Computed values

orthorhombic HfWN2 in Pmm2, orthorhombic; GGA-PBEsol; a 2.868 angstrom; b-axis length 2.933 angstrom; c-axis lattice parameter 5.096 angstrom